Calculated properties

Li$_{4}$MnFe$_{3}$O$_{8}$ in C2/m | HSE06 | theoretical E$_{g}$ 2.22 eV
Sc3TeCl7 in P3m1 | HSE06 | theoretical E$_{g}$ 3.20 eV
MgCoSi$_{2}$ in Cmcm | r²SCAN | theoretical E$_{g}$ 0.00 eV
Y$_{3}$RuI$_{3}$ in P2$_{1}$/m | HSE06 | theoretical E$_{g}$ 0.00 eV